DFT results

amorphous Al2O3 with 7.2 OH per nm², surface Al atom (bonded to 5 O, and to F of the adsorbate; 1.9 Å below the adsorbate-free surface's top heavy atom) beside intact adsorbed TiF4, coverage 0.90 per nm² by r2SCAN+rVV10 (remark: one small patch, and a learned potential made the glass; the surface is metastable, as it has a lower form; partly dissociated, with a bond stretched by over 18%; a bond of the surface opens) -> smallest bonded Al–O distance 1.85 Å, d$_{max}$(Al–O) 2.12 Å, r(Al_surf–F_ads) 1.79 Å